Calculated properties

1. bare Mo(110) versus amorphous SiO2 with 4.1 OH per nm², initial uptake of tricarbonyl(trimethylenemethane)ruthenium after the inhibitor ethanol (100 Pa; a full layer wherever it stays), precursor at 10 Pa: transition-state theory on optB88-vdW//r2SCAN+rVV10 (no better than guessing on published processes) (remark: r2SCAN+rVV10 missed its lab check on sticking probabilities; first steps on ideal surfaces, not a film's selectivity; one patch of a glass that a learned potential made; the reference surface relaxed to a lower form; the slab has a lower form; this approach missed its lab check on selectivity; uptake on Mo(110) is rough) log10 uptake rate on Mo(110) minus log10 uptake rate on SiO2 at 150 °C -5.1